Simulation summary

At the MACE-MPA-0 (machine-learned potential) level, Ba3TaTi2O9 (P4/mmm) (+3% uniaxial strain along [110], other dimensions held) shows an energy difference ΔE with respect to the unstrained lattice of 10.67 meV atom⁻¹ and a uniaxial tensile stress (negative in compression) of 8.125 GPa. According to PET-OMat-S+D3(BJ) (machine-learned potential), Sn5Ge6Si3 (R3m) (-1.5% biaxial strain in the (0001) plane, other dimensions held) has an energy difference ΔE with respect to the unstrained lattice of 4.917 meV atom⁻¹ and an average in-plane stress (tensile positive) of -2.068 GPa. At the DFT-PBE level, rock-salt MgS (Fm-3m) (-1.5% biaxial strain in the (001) plane) shows an energy difference ΔE with respect to the unstrained lattice of 4.204 meV atom⁻¹ and an average in-plane stress (tensile positive) of -2.605 GPa. According to MACE-MPA-0+D3(BJ) (machine-learned potential), rhombohedral ordered In0.25Ga0.75BO3 (No. 155) (-2.4% equibiaxial strain in (0001)) has an energy difference ΔE with respect to the unstrained lattice of 17.34 meV atom⁻¹ and an average in-plane stress (tensile positive) of -12.45 GPa. According to PBE+D3(BJ), rutile SnO2 (biaxially strained by +2% in the (001) plane, cell otherwise fixed) has an energy difference ΔE with respect to the unstrained lattice of 9.826 meV atom⁻¹ and an average in-plane stress (tensile positive) of 5.909 GPa. According to EAM (force field), monoclinic Ag1 Au1 Pt2 (No. 10) (+0.75% equibiaxial strain in (001)) has an energy difference ΔE with respect to the unstrained lattice of 1.396 meV atom⁻¹ and an average in-plane stress (tensile positive) of 1.882 GPa. At the PBEsol+D3(BJ) level, rhombohedral ordered AlAs0.5Sb0.5 (No. 160) (+3.6% [0001]/[1-100] shear strain) shows an energy difference ΔE with respect to the unstrained lattice of 2.957 meV atom⁻¹ and a shear component of the stress tensor of 1.021 GPa. According to DFT-PBEsol, monoclinic ordered InP0.75As0.25 (No. 8) (biaxially strained by +1.5% in the (001) plane, cell otherwise fixed) has an energy difference ΔE with respect to the unstrained lattice of 5.096 meV atom⁻¹ and an average in-plane stress (tensile positive) of 2.042 GPa. At the PET-MAD-S 1.6+D3(BJ) (machine-learned potential) level, hexagonal ordered In0.5Ga0.5S0.5Se0.5 (No. 187) (biaxially strained by +2% in the (0001) plane, cell otherwise fixed) shows an energy difference ΔE with respect to the unstrained lattice of 6.969 meV atom⁻¹ and an average in-plane stress (tensile positive) of 2.132 GPa. At the MACE-MPA-0+D3(BJ) (machine-learned potential) level, rhombohedral ordered SnS1.75Se0.25 (No. 160) (biaxially strained by +3.6% in the (0001) plane, cell otherwise fixed) shows an energy difference ΔE with respect to the unstrained lattice of 19.61 meV atom⁻¹ and an average in-plane stress (tensile positive) of 3.396 GPa. According to vdW-DF-cx, alpha-quartz SiO2 (No. 154) (-1.2% equibiaxial strain in (10-10)) has an energy difference ΔE with respect to the unstrained lattice of 1.241 meV atom⁻¹ and an average in-plane stress (tensile positive) of -1.384 GPa. At the revPBE level, a 2D sheet of As1 In1 S4 (in-plane strain: +1%, biaxial) shows an energy difference ΔE with respect to the unstrained lattice of 1.756 meV atom⁻¹ and an avg. in-plane σ2D (tension > 0) of 0.732 N/m. At the GFN1-xTB (tight binding) level, hexagonal V2N (-0.5% [11-20] uniaxial strain) shows an energy difference ΔE with respect to the unstrained lattice of 0.067 meV atom⁻¹ and a uniaxial tensile stress (negative in compression) of -0.867 GPa. According to PET-OMAD-S (machine-learned potential), trigonal Ge1 Si1 Sn1 (No. 156) (-1% [11-20] uniaxial strain) has an energy difference ΔE with respect to the unstrained lattice of 0.689 meV atom⁻¹ and a uniaxial tensile stress (negative in compression) of -0.858 GPa. At the DFT-PBEsol level, CuAu-ordered GaP0.5As0.5 (biaxially strained by -3% in the (001) plane, cell otherwise fixed) shows an energy difference ΔE with respect to the unstrained lattice of 23.46 meV atom⁻¹ and an average in-plane stress (tensile positive) of -6.080 GPa. At the DFT (LDA) level, trigonal C2 Si1 Ta1 (No. 156) (-4.5% axial strain along [11-20] at fixed cross-section) (remark: doubtful) shows an energy difference ΔE with respect to the unstrained lattice of 31.84 meV atom⁻¹. According to DFT-r2SCAN, orthorhombic ordered Ba0.5Sr0.5Hf0.5Ti0.5O3 (No. 47) (biaxially strained by +2% in the (100) plane, cell otherwise fixed) has an energy difference ΔE with respect to the unstrained lattice of 13.68 meV atom⁻¹ and an average in-plane stress (tensile positive) of 7.812 GPa. At the MACE-MPA-0+D3(BJ) (machine-learned potential) level, CuP2BiSe6 (P-31c) (+0.75% uniaxial strain along [11-20]) shows an energy difference ΔE with respect to the unstrained lattice of -0.801 meV atom⁻¹ and a uniaxial tensile stress (negative in compression) of 0.115 GPa. At the DFT-PBEsol level, HfSnS2Se2 (Cm) (+1.6% biaxial strain in the (001) plane) shows an energy difference ΔE with respect to the unstrained lattice of 2.770 meV atom⁻¹ and an average in-plane stress (tensile positive) of 1.191 GPa. At the PET-OMat-S (machine-learned potential) level, tetragonal C1 Co3 Fe3 Ga2 (No. 99) (biaxially strained by +1% in the (001) plane, cell otherwise fixed) shows an energy difference ΔE with respect to the unstrained lattice of 2.728 meV atom⁻¹ and an average in-plane stress (tensile positive) of 3.804 GPa. At the PET-OMAD-S+D3(BJ) (machine-learned potential) level, In4SeS3 (P-3m1) (-1% biaxial strain in the (0001) plane) shows an energy difference ΔE with respect to the unstrained lattice of 1.494 meV atom⁻¹ and an average in-plane stress (tensile positive) of -0.955 GPa. According to DFT-PBEsol, Li4NaF5 (I4/mmm) (+2.25% shear strain between [001] and [100]) has an energy difference ΔE with respect to the unstrained lattice of 0.640 meV atom⁻¹ and a shear component of the stress tensor of 1.005 GPa. At the DFT-PBEsol level, Pb2TeS (R-3m) (+2% uniaxial strain along [11-20]) shows an energy difference ΔE with respect to the unstrained lattice of 1.872 meV atom⁻¹ and a uniaxial tensile stress (negative in compression) of 1.068 GPa. According to DFT (LDA), zinc-blende GaAs (+1.6% axial strain along [110] at fixed cross-section) has an energy difference ΔE with respect to the unstrained lattice of 2.432 meV atom⁻¹ and a uniaxial tensile stress (negative in compression) of 2.165 GPa.